{"compound": "rutile O2Ti", "system": "Os_{Ti}, net spin 2 μB at charge +2 and 3 μB at charge +1", "method": "HISS", "remark": "the carrier changes its orbital on the way; depends on the cell's size; the host also self-traps holes; from an extrapolated curve; such barriers missed their lab check, and real ones can be far lower", "classical barrier to hole trapping by the defect in charge state +1, from configuration-coordinate curves [eV]": 0.07}
{"compound": "corundum (Al2O3)", "system": "N_{O}, net spin 0 μB at charge +3 and 1 μB at charge +2", "method": "DD-r2SCAN", "remark": "it has rearranged away from the named sites; a lower electronic state was found; from an extrapolated curve; such barriers missed their lab check, and real ones can be far lower", "classical electron capture barrier at charge +3 from the configuration coordinate diagram [eV]": 0.77}
{"compound": "monoclinic O2Zr", "system": "vanadium on the Zr site, net spin 1 μB at charge 0 and 2 μB at charge -1", "method": "DFT-HSE06", "remark": "the carrier changes its orbital on the way; from an extrapolated curve; such barriers missed their lab check, and real ones can be far lower", "classical electron capture barrier at charge 0 from the configuration coordinate diagram [eV]": 0.45}
{"compound": "alpha-quartz SiO2", "space_group": "P3221", "system": "Zr on Si's site next to a vacancy of Si, net spin 1 μB at charge +1 and 0 μB at charge 0", "method": "DD-r2SCAN", "remark": "from an extrapolated curve; such barriers missed their lab check, and real ones can be far lower", "classical barrier to hole trapping by the defect in charge state 0, from configuration-coordinate curves [eV]": 0.15}
{"compound": "zinc-blende GaAs", "space_group": "F-43m", "system": "Be on Ga's site next to a vacancy of As, net spin 0 μB at charge 0 and 1 μB at charge -1, in a metastable form at charge 0", "method": "HISS", "remark": "one charge is never the lowest (negative U); such barriers missed their lab check, and real ones can be far lower", "classical electron capture barrier at charge 0 from the configuration coordinate diagram [eV]": 0.01, "ΔEb for e⁻ capture (Marcus), initial charge state 0 [eV]": 0.00, "Eb (Marcus), hole capture, q = -1 [eV]": 0.42}
{"compound": "β-N4Si3", "space_group": "P63/m, #176", "system": "(C_{Si} + Ti_{Si}) complex, net spin 1 μB at charge -1 and 0 μB at charge -2, in a metastable form at charge -1", "method": "HISS", "remark": "the spin is unsure; a lower electronic state was found; the carrier changes its orbital on the way; one vibration describes it poorly; from an extrapolated curve; such barriers missed their lab check, and real ones can be far lower", "classical electron capture barrier at charge -1 from the configuration coordinate diagram [eV]": 0.62, "classical barrier to hole trapping by the defect in charge state -2, from configuration-coordinate curves [eV]": 2.28}
{"compound": "bixbyite In2O3", "space_group": "Ia-3", "system": "N on O's site next to interstitial H, net spin 1 μB at charge +1 and 0 μB at charge 0, in a metastable form at charge +1", "method": "DD-r2SCAN", "remark": "one charge is never the lowest (negative U); such barriers missed their lab check, and real ones can be far lower", "classical electron capture barrier at charge +1 from the configuration coordinate diagram [eV]": 0.24, "ΔEb for e⁻ capture (Marcus), initial charge state +1 [eV]": 0.40}
{"compound": "diamond (C)", "system": "(S_{C} + H_{i}) complex, net spin 1 μB at charge 0 and 0 μB at charge -1", "method": "DFT-HSE06", "remark": "such barriers missed their lab check, and real ones can be far lower", "classical electron capture barrier at charge 0 from the configuration coordinate diagram [eV]": 0.04, "ΔEb for e⁻ capture (Marcus), initial charge state 0 [eV]": 0.04}
{"compound": "diamond cubic Si", "space_group": "Fd-3m", "system": "B on Si's site next to interstitial Cr, net spin 4 μB at charge +1 and 5 μB at charge 0", "method": "DD-r2SCAN", "remark": "from an extrapolated curve; such barriers missed their lab check, and real ones can be far lower", "classical barrier to hole trapping by the defect in charge state 0, from configuration-coordinate curves [eV]": 0.02}
{"compound": "4H-CSi", "system": "(V_{Si} + O_{i}) complex, on the hexagonal site of Si, net spin 0 μB at charge 0 and 1 μB at charge -1", "method": "DFT-HSE06", "remark": "the same atoms are lower as another defect; the spin is unsure; may be a broken-symmetry spin state; from an extrapolated curve; such barriers missed their lab check, and real ones can be far lower", "classical barrier to hole trapping by the defect in charge state -1, from configuration-coordinate curves [eV]": 1.27}
{"compound": "HfZrO4", "space_group": "Pc", "system": "vacancy of O next to a vacancy of O, on the O site with 2 Hf + 1 Zr neighbours at a mean 2.11 Å and the O site with 2 Hf + 2 Zr neighbours at a mean 2.19 Å, net spin 1 μB at charge +3 and 0 μB at charge +2, in a metastable form at charge +3", "method": "DFT-HSE06", "remark": "one charge is never the lowest (negative U); the pair isn't bound at some charges; the host also self-traps holes; such barriers missed their lab check, and real ones can be far lower", "classical barrier to hole trapping by the defect in charge state +2, from configuration-coordinate curves [eV]": 1.77, "Eb (Marcus), hole capture, q = +2 [eV]": 1.66}
{"compound": "monoclinic Ga2O3", "system": "(S_{O} + V_{Ga}) complex, on the Ga site with 4 O neighbours at a mean 1.84 Å and the O site with 3 Ga neighbours at a mean 1.87 Å, net spin 0 μB at charge +3 and 1 μB at charge +2", "method": "DFT-HSE06", "remark": "it has rearranged away from the named sites; the same atoms are lower as another defect; one charge is never the lowest (negative U); one vibration describes it poorly; the host also self-traps holes; such barriers missed their lab check, and real ones can be far lower", "classical barrier to hole trapping by the defect in charge state +2, from configuration-coordinate curves [eV]": 0.65}
{"compound": "zinc-blende GaP", "space_group": "F-43m", "system": "Ga on P's site, net spin 3 μB at charge +1 and 2 μB at charge 0", "method": "DFT-r2SCAN", "remark": "the spin is unsure; a lower electronic state was found; from an extrapolated curve; such barriers missed their lab check, and real ones can be far lower", "classical electron capture barrier at charge +1 from the configuration coordinate diagram [eV]": 1.35}
{"compound": "wurtzite GaN", "space_group": "P63mc, #186", "system": "(Ca_{Ga} + V_{Ga}) complex, net spin 0 μB at charge 0 and 1 μB at charge -1", "method": "DD-r2SCAN", "remark": "a lower electronic state was found; such barriers missed their lab check, and real ones can be far lower", "classical electron capture barrier at charge 0 from the configuration coordinate diagram [eV]": 0.19, "ΔEb for e⁻ capture (Marcus), initial charge state 0 [eV]": 0.17, "Eb (Marcus), hole capture, q = -1 [eV]": 0.18}
{"compound": "zincblende AlAs", "system": "V_{Al}, net spin 2 μB at charge -1 and 1 μB at charge -2", "method": "HISS", "remark": "the spin is unsure; from an extrapolated curve; such barriers missed their lab check, and real ones can be far lower", "classical electron capture barrier at charge -1 from the configuration coordinate diagram [eV]": 0.41, "classical barrier to hole trapping by the defect in charge state -2, from configuration-coordinate curves [eV]": 1.03}
{"compound": "HfSiO4", "space_group": "I41/amd", "system": "vanadium (V, which isn't a vacancy) on Hf's site, net spin 2 μB at charge -1 and 3 μB at charge -2", "method": "DD-r2SCAN", "remark": "from an extrapolated curve; such barriers missed their lab check, and real ones can be far lower", "classical electron capture barrier at charge -1 from the configuration coordinate diagram [eV]": 0.44}
{"compound": "w-AlN", "system": "(V_{Al} + V_{N}) complex, net spin 1 μB at charge -1 and 0 μB at charge -2", "method": "DFT-r2SCAN", "remark": "the carrier changes its orbital on the way; from an extrapolated curve; such barriers missed their lab check, and real ones can be far lower", "classical barrier to hole trapping by the defect in charge state -2, from configuration-coordinate curves [eV]": 0.32}
{"compound": "cubic CaF2", "system": "O_{F}, net spin 1 μB at charge +2 and 0 μB at charge +1", "method": "DD-r2SCAN", "remark": "such barriers missed their lab check, and real ones can be far lower", "classical barrier to hole trapping by the defect in charge state +1, from configuration-coordinate curves [eV]": 0.09, "Eb (Marcus), hole capture, q = +1 [eV]": 0.06}
{"compound": "quartz-type GeO2", "system": "B_{Ge}, net spin 1 μB at charge 0 and 0 μB at charge -1", "method": "DFT-r2SCAN", "remark": "one vibration describes it poorly; such barriers missed their lab check, and real ones can be far lower", "classical electron capture barrier at charge 0 from the configuration coordinate diagram [eV]": 0.36}
{"compound": "hexagonal La2O3", "space_group": "P-3m1", "system": "Sn on La's site, net spin 0 μB at charge +1 and 1 μB at charge 0, in a metastable form at charge 0", "method": "HISS", "remark": "one charge is never the lowest (negative U); one vibration describes it poorly; from an extrapolated curve; such barriers missed their lab check, and real ones can be far lower", "classical electron capture barrier at charge +1 from the configuration coordinate diagram [eV]": 0.07, "ΔEb for e⁻ capture (Marcus), initial charge state +1 [eV]": 0.04}
{"compound": "c-BN", "system": "N_{i}, net spin 1 μB at charge 0 and 0 μB at charge -1", "method": "DD-r2SCAN", "remark": "such barriers missed their lab check, and real ones can be far lower", "classical electron capture barrier at charge 0 from the configuration coordinate diagram [eV]": 1.65, "ΔEb for e⁻ capture (Marcus), initial charge state 0 [eV]": 1.87}
{"compound": "C-type O3Y2", "system": "Ni_{Y}, on the Y site with 6 O neighbours at a mean 2.28 Å, net spin 1 μB at charge 0 and 2 μB at charge -1", "method": "DFT-HSE06", "remark": "such barriers missed their lab check, and real ones can be far lower", "classical electron capture barrier at charge 0 from the configuration coordinate diagram [eV]": 1.34}
{"compound": "2H-MoS2", "space_group": "P63/mmc", "system": "Re on Mo's site, net spin 0 μB at charge +1 and 1 μB at charge 0", "method": "DD-r2SCAN", "remark": "the carrier changes its orbital on the way; from an extrapolated curve; such barriers missed their lab check, and real ones can be far lower", "classical electron capture barrier at charge +1 from the configuration coordinate diagram [eV]": 0.17}
{"compound": "InGaZnO4", "space_group": "P2/m", "system": "Al on Ga's site next to a vacancy of Zn, with its cations ordered, net spin 1 μB at charge -1 and 0 μB at charge -2", "method": "DFT-r2SCAN", "remark": "one charge is never the lowest (negative U); such barriers missed their lab check, and real ones can be far lower", "classical electron capture barrier at charge -1 from the configuration coordinate diagram [eV]": 0.42}